First-principles data

Q: What does LAK give for ScPb₂TaO₆ (space group P4/mmm)?
A: The computed band gap is 2.71 eV.

Task: estimate the r2SCAN meta-GGA result for MnAl2B2 (space group P4/mbm).
Answer: formation enthalpy -0.11 eV atom⁻¹